DFT results

With r²SCAN, we obtain for the BaSrPd2P2(10-10) surface [P-3m1, No. 164] (outermost layer a half layer of BaSr, subsurface PdP) a surface relaxation Δz of the outer Sr atoms (relative to the slab center, outward positive) of -0.31 Å and a surface relaxation Δz of the outer Ba atoms (relative to the slab center, outward positive) of -0.13 Å. With r²SCAN, we obtain for the (10-10) surface of Y9Al3O2 [P-3m1] (ending in half a plane of Y over YAlO, 2 Y and YAl) a surface relaxation Δz of the outer Y atoms (relative to the slab center, outward positive) of -0.04 Å.